DFT results

Crystal, Case, Method, Remark, ¹⁷O a_iso [MHz], Smallest-magnitude ¹⁷O A-tensor principal component [MHz], ¹⁷O hyperfine coupling Ayy (intermediate-magnitude principal value) [MHz], Principal value of A(¹⁷O) with the largest magnitude [MHz]
amorphous In-Ga-Zn oxide (In:Ga:Zn = 4:1:1), "O atom (neighbours In at 2.15 Å (which has 4 O), In at 2.22 Å (5 O), In at 2.27 Å (6 O), In at 2.31 Å (6 O); 2.85 Å from the defect) at an O vacancy with one H 2.9 Å away (charge 0; as H on metal; the missing O was bonded to 3 In and 1 Zn; the metals nearest to the vacant site are In at 2.1 Å, In at 2.2 Å, Zn at 2.3 Å, In at 2.3 Å and In at 3.6 Å)", HSE06 on r²SCAN geometries, not checked against measurements; a learned potential made the glass; it may ionize in a larger cell; this form is never the stable one in HSE06, -50.8, -40.8, -41.1, -70.5